DFT results

At the r2SCAN+U level, rhombohedral Ni<sub>2</sub>O<sub>6</sub>ScTa (R3, No. 146) (300 K) shows an upper cut-off frequency enclosing 50% of the integrated spectral thermal conductivity κ(ω) of 61 cm-1 and an upper cut-off frequency enclosing 90% of the integrated spectral thermal conductivity κ(ω) of 120 cm-1.

According to HSE06, the Ta 4f7/2 core level of Ta2B (I4/mcm) has a binding energy with respect to E<sub>F</sub> of 21.98 eV.